ωB97M-V//ωB97X-D3(BJ) predicts that the gas-phase dissociative ionization e⁻ + RhMe(CO)3 → RhMe(CO)2⁺ + CO + 2 e⁻ (remark: not checked against measurements) has a thermochemical reaction threshold ΔE(0 K) of 9.08 eV.

r2SCAN-D4//ωB97X-D3(BJ) predicts that electron-impact ion-pair formation from gas-phase SnCl3(NCO) yielding SnCl3⁺ and NCO⁻ (remark: not checked against measurements) has a thermochemical reaction threshold ΔE(0 K) of 8.72 eV.

CCSD(T)//ωB97X-D3(BJ) gives the DEA reaction of an isolated Sn(CF3) molecule yielding Sn⁻ and neutral CF3 (remark: not checked against measurements) a thermochemical reaction threshold ΔE(0 K) of 1.06 eV.

r2SCAN-D4//ωB97X-D3(BJ) predicts that the gas-phase ion-pair formation e⁻ + SnEt2 → SnEt⁺ + C2H5⁻ + e⁻ (remark: not checked against measurements) has a thermochemical reaction threshold ΔE(0 K) of 9.16 eV.